DFT results

compound, case, method, remark, ²H quadrupole coupling constant C_Q [MHz], quadrupolar asymmetry parameter ηQ
amorphous oxide with a metal composition of In:Ga:Zn = 10:1:1, "H atom (of a hydroxyl; nearest O at 0.976 and 1.89 Å; its O has Ga at 1.89 Å (which has 5 O), In at 2.18 Å (5 O)) at interstitial H (charge -1; as a hydroxyl; nearest metals Zn at 2.3 Å, Ga at 2.4 Å, In at 2.6 Å, In at 2.6 Å and In at 2.9 Å)", LAK on r²SCAN geometries, "such values missed their lab check, which had only other elements; a learned potential made the glass; it may ionize in a larger cell; metals trap two of the electrons, and in HSE06 such forms are almost never as stable as charge +1; includes a lasting rearrangement of the glass", 0.257, 0.09